Calculated properties

Task: estimate the DFT-r2SCAN result for Fe1 In1 O6 Zn3 [Cm, No. 8].
Answer: largest local spin magnetic moment μ_spin 3.980 μ_B

Q: What does DFT-PBE give for Fe3Sb [Pm-3m]?
A: The lowest zone-center optical phonon frequency (negative if imaginary) is 117.5 1/cm.